Simulation summary

We ran RPBE on FePt in Pm-3m (on the lattice of CoFe) and found that its DOS within ~0.2 eV of E_F is 1.254 states/eV per atom, its average electron speed at the Fermi level is 3.491 10⁵ m/s, its electron spin polarization in an energy window around E_F is -63.15 % and its maximum spin magnetic moment on a single atom is 2.647 μ_B. Experimentally, unstrained FePt (CuAuI type, P4/mmm) has an ordered moment of 2.8 μB (for Fe, 300 K, ordered, moment parallel to c, neutron diffraction). We ran PBEsol on RuFe in P4/mmm (remark: doubtful) and found that its DOS within ~0.2 eV of E_F is 1.347 states/eV per atom and its average electron speed at the Fermi level is 4.439 10⁵ m/s. When Hf4WC5 in R-3m is calculated with LDA (VWN), the DOS within ~0.2 eV of E_F is 0.212 states/eV per atom. We ran PBEsol on NiSbTe4 in P2/m (+1.6% biaxial strain in the (010) plane) and found that its DOS within ~0.2 eV of E_F is 0.595 states/eV per atom. When TaSiC2 in P63mc (+2.25% biaxial strain in the (0001) plane) is calculated with PBEsol, the DOS within ~0.2 eV of E_F is 0.340 states/eV per atom, the energy relative to the unstrained structure is 14.82 meV per atom and the ⟨σ_∥⟩ (tension positive) is 9.013 GPa. We ran PBEsol on PbTlLi2 in Fm-3m (remark: doubtful) and found that its DOS within ~0.2 eV of E_F is 0.450 states/eV per atom and its average electron speed at the Fermi level is 10.48 10⁵ m/s. We ran PBE on a 2D slab of ReTe2 (on the lattice of WTe2) and found that its DOS within ~0.2 eV of E_F is 0.845 states/eV per atom, its electron spin polarization in an energy window around E_F is 61.85 % and its maximum spin magnetic moment on a single atom is 0.793 μ_B. We ran revPBE on WHfCN in Pmn21 and found that its DOS within ~0.2 eV of E_F is 0.649 states/eV per atom. When Rh in P63/mmc is calculated with PBE+SOC, the DOS within ~0.2 eV of E_F is 1.448 states/eV per atom. When Ti3ScC4 in Cmmm is calculated with revPBE, the DOS within ~0.2 eV of E_F is 0.271 states/eV per atom. We ran PBE+D3(BJ) on Pb2CGe in P3m1 and found that its DOS within ~0.2 eV of E_F is 0.327 states/eV per atom. We ran PBEsol on hcp Li in P63/mmc (-2% uniaxial strain along [11-20]) and found that its DOS within ~0.2 eV of E_F is 0.488 states/eV per atom and its average electron speed at the Fermi level is 7.672 10⁵ m/s. When NbTa2TiN4 in P2/m is calculated with r²SCAN, the DOS within ~0.2 eV of E_F is 0.426 states/eV per atom. We ran PW91 on Na in C2/m and found that its DOS within ~0.2 eV of E_F is 0.456 states/eV per atom, its average electron speed at the Fermi level is 10.38 10⁵ m/s, its polarization-averaged intraband plasma energy is 6.143 eV, its directionally averaged resistivity–mean free path product is 14.04 10⁻¹⁶ Ω m² and its structural energy difference ΔE relative to the bcc phase is -3.76 meV per atom. As measured, Na (bcc, Im-3m) has a plasma energy of 5.71 eV (optical). When Au2ClBr in R-3m is calculated with PBE, the DOS within ~0.2 eV of E_F is 0.323 states/eV per atom and the average electron speed at the Fermi level is 4.121 10⁵ m/s. We ran PBE on In2BAs3 in P3m1 (+3% biaxial strain in the (0001) plane) and found that its DOS within ~0.2 eV of E_F is 0.072 states/eV per atom, its energy relative to the unstrained structure is 13.60 meV per atom and its ⟨σ_∥⟩ (tension positive) is 2.901 GPa.